Calculated properties

InGaZnO4 quenched into the amorphous state at 3 K ps⁻¹, O atom (neighbours Zn at 1.95 Å (which has 3 O), Zn at 1.95 Å (4 O), Zn at 2.09 Å (5 O), In at 2.10 Å (5 O); 2.7 Å from the defect) at an O vacancy holding two H (charge 0; as two H on metals; the missing O was bonded to 1 In, 1 Ga and 1 Zn; nearest metals Zn at 2.1 Å, In at 2.1 Å, Zn at 2.7 Å, Ga at 3.0 Å and Ga at 3.1 Å) by r2SCAN ΔSCF (remark: not checked against measurements; a learned potential made the glass) => O 1s core-level binding energy shift relative to the O average in the defect-free film -0.58 eV
α-quartz silicon(IV) oxide [P3221], S on the O site neighboring a Si vacancy, charge -2, atom: O with 1 Si at 1.62 Å and 1 S at 1.71 Å, 1.4 Å from the defect by r2SCAN ΔSCF (remark: such values missed their lab check) => O 1s core-level shift relative to the perfect crystal -2.24 eV, initial-state O 1s binding-energy shift with respect to the pristine crystal -1.49 eV, final-state contribution to the O 1s core-level shift relative to the perfect crystal -0.75 eV